Simulation summary

Calculations on ordered Cs0.2Na0.8Br (space group No. 12) with r2SCAN+rVV10 shifted to the HSE06 gap yield a long-wavelength index of refraction of 1.67, a clamped-ion dielectric permittivity ε(∞) of 2.79, a RI at 589 nm of 1.70, a birefringence Δn at long wavelengths of 0.015, a birefringence at 589 nm of 0.017 and an Abbe's number of 36.
Calculations on V(SO4)2 (space group C2/m) with r2SCAN+U+rVV10 yield a spontaneous magnetization of 0.085 T.
Calculations on Ba4PSe2Br (space group No. 10) with r2SCAN+rVV10 shifted to the HSE06 gap yield a long-wavelength index of refraction of 2.35, a clamped-ion dielectric permittivity ε(∞) of 5.51, a RI at 589 nm of 2.50, a birefringence Δn at long wavelengths of 0.070, a birefringence at 589 nm of 0.237 and an absorption threshold for vertical transitions at α = 1 μm⁻¹ of 1.36 eV.
Calculations on Mo2FePt (space group P4/mmm) with DFT (r2SCAN) yield an interband imaginary permittivity ε″ at 3 eV of 26 and an interband imaginary permittivity ε″ at 5 eV of 11.
Calculations on RbV4S8 (space group No. 12) with DFT (r2SCAN) yield a d_NN(V–S) of 2.28 angstrom and a d_NN(Rb–S) of 3.33 angstrom.
With r2SCAN+rVV10, we obtain for Y4AuTe2Se (space group No. 10) an average net Bader charge per Y atom of 1.73 e, an average net Bader charge per Au atom of -2.37 e, an average net Bader charge per Te atom of -1.47 e and an average net Bader charge per Se atom of -1.60 e.
With DFT (r2SCAN), we obtain for Ti2Cr2C3 (space group No. 12) an elastic stiffness C44 of 157 GPa, an elastic stiffness C55 of 94.0 GPa, an elastic stiffness C66 of 186 GPa, an elastic stiffness C15 of 42.1 GPa, an elastic stiffness C25 of -18.7 GPa and an elastic stiffness C35 of 0.3 GPa.
With r2SCAN shifted to the HSE06 gap+SOC, we obtain for Bi4Ti3O12 (space group I4/mmm) a RI at 589 nm (polarization ⊥ c) of 2.76 and a refractive index n in the crystallographic c direction at λ = 589 nm of 2.63. Experiment gives Bi4Ti3O12 (phase not stated) a refractive index of 2.6725 (at 589 nm).
Calculations on YHf2Ga9 (space group No. 123) with DFT (r2SCAN) yield an Y 4d PDOS at E_F (states/eV/Y atom) of 0.28, a Hf 5d PDOS at E_F (states/eV/Hf atom) of 0.44, a Ga 4s PDOS at E_F (states/eV/Ga atom) of 0.080 and a Ga 4p PDOS at E_F (states/eV/Ga atom) of 0.17.
With r2SCAN+U, we obtain for NaPuCl4 (space group No. 123) a volume per atom of 25.5 Å³ per atom.
Calculations on C13H12N2O5 (space group No. 2) with r2SCAN+rVV10 yield a m_h* at 5° from [1−10] of 5.3 m_0 and a m_h* at 4° from [110] of 30 m_0.
Calculations on RbAu4In2 (space group I4/mcm) with DFT (r2SCAN) yield an incompressibility of 64 GPa.
With DFT (r2SCAN), we obtain for Pd3B (space group No. 44) a Pd 4d electron count per atom (filled states) of 9.2, a DOS-weighted average of E − E_F over occupied Pd 4d states of -3.21 eV, a B 2p electron count per atom (filled states) of 2.2 and a DOS-weighted average of E − E_F over occupied B 2p states of -4.99 eV.
With DFT (r2SCAN), we obtain for Na2SrCdF6 (space group No. 14) a ΔH_f of -3.12 eV/atom.
Calculations on Mn2NiPd5 (space group No. 139) with DFT (r2SCAN) yield a plasma frequency of 5.72 eV, a root-mean-square Fermi velocity of 5.24 ×10⁵ m/s, a figure of merit ρ_0λ of 9.70 ×10⁻¹⁶ Ω m², a minimum plasma frequency of 5.69 eV, a highest plasma frequency ω_p in any direction of 5.78 eV and a ρλ along the most favorable axis of 9.24 ×10⁻¹⁶ Ω m².
Calculations on Mg2Cu2AgZn5 (space group No. 127) with DFT (r2SCAN) yield an EFG V_zz (Mg) of -1.84 ×10²¹ V/m², a η of the EFG at Mg of 0.10, a Mg quadrupolar coupling magnitude of 8.86 MHz, a highest nuclear quadrupole resonance frequency of magnesium of 2.65 MHz, an EFG V_zz (Cu) of 2.79 ×10²¹ V/m² and a η of the EFG at Cu of 0.38.